Computed values

Compound  Case  Method  Remark  Result
amorphous HfO2 film surface with an areal OH density of 6.7/nm²  reaction [C5H7O2]* + Hf(NO3)4 → NO3* + [C5H7O2]Hf(NO3)3* at a full inhibitor layer of acetylacetone (enol) (bound by Hacac + OH* → C5H7O2* + H2O; 3.3 per nm²), supercell area of 1.19 nm²  r2SCAN+rVV10  not checked against measurements; one patch of a glass that a learned potential made  reaction energy (from the separated reactants to the adsorbed products) -0.90 eV
bare W(110)  reaction [C4H9S]* + HfCp2Cl2 → Cl* + [C4H9S]Hf(C5H5)2Cl (HfCp2Cl2 = dichlorobis(cyclopentadienyl)hafnium) at a full inhibitor layer of butanethiol (bound by BuSH → C4H9S* + ½ H2; 6.1 per nm²), 1.48 nm² cell  rev-vdW-DF2//r2SCAN+rVV10  not checked against measurements; an inhibitor lifts off the surface, over an unknown barrier; from a constrained structure, not a true saddle  transition-state energy (relative to the separated reactants) 5.96 eV; activation barrier (from the adsorbed state) 6.30 eV
TiN(100) (clean surface)  reaction [C5H7O2]* + Mo(C6H6)2 → [C5H7O2]Mo(C6H6)* + C6H6 at a full inhibitor layer of acetylacetone (enol) (bound by Hacac → C5H7O2* + ½ H2; 3.4 per nm²), less one molecule per cell,, A = 1.78 nm², P = 10 Pa  transition-state theory on optB88-vdW//r2SCAN+rVV10  not checked against measurements; its electronic state is in doubt; the top may be a constrained point on the way into the layer; with estimated vibrations  Arrhenius activation energy of the reaction from the adsorbed state (250 °C) 1.17 eV; log10 of the rate constant of the reaction from the adsorbed state in s⁻¹ (250 °C) 1.5
Ru(0001) (clean surface)  tris(tert-butoxy)(hydroxy)silane adsorbed on a full inhibitor layer of (dimethylamino)trimethylsilane (bound by SiMe3(NMe2) → SiC5H14N* + ½ H2; 1.9 per nm²), less one molecule per cell,, supercell area of 1.57 nm²  transition-state theory on rev-vdW-DF2//r2SCAN+rVV10  not checked against measurements; with estimated vibrations  Arrhenius activation energy of molecular desorption (250 °C) 0.78 eV; log10 of the rate constant of molecular desorption in s⁻¹ (150 °C) 10.4; log10 of the rate constant of molecular desorption in s⁻¹ (250 °C) 12.2
SiOCH, modeled as methylated amorphous SiO2 with 2.8 Si-CH3 and 1.4 OH per nm²  reaction C2H3O2* + HCl → AcOH + Cl* at a full inhibitor layer of acetic acid (bound by AcOH + OH* → C2H3O2* + H2O; 0.7 per nm²), supercell area of 1.45 nm²  r2SCAN+rVV10  this method missed its lab check on layers' densities and losses; a higher saddle may lie on the way; one patch of a glass that a learned potential made; the saddle covers only part of the step; the slab may have a lower form  activation barrier (from the adsorbed state) 0.68 eV; transition-state energy (relative to the separated reactants) 0.30 eV
Cu(111) (clean surface)  reaction Hf(OiPr)4 → C12H27HfO4* + H* (by C-H scission; Hf(OiPr)4 = tetraisopropoxohafnium) at a full inhibitor layer of acetic acid (bound by AcOH → C2H3O2* + ½ H2; 6.7 per nm²), less one molecule per cell,, supercell area of 1.48 nm²  r2SCAN+rVV10  the inhibitors move aside, over an unknown barrier  reacting C-H distance at the transition state 1.61 Å; reacting H-Cu distance at the transition state 2.30 Å; reacting C-Cu distance at the transition state 3.13 Å